First-principles data

Q: What does HSE06 give for Cs3PmSb2O6 [P-3m1] (remark: 4f levels left out)?
A: The calculated minimum direct band gap is 3.94 eV, the calculated energy gap including spin-orbit interaction is 3.88 eV and the calculated minimum vertical band gap in the presence of SOC is 3.89 eV.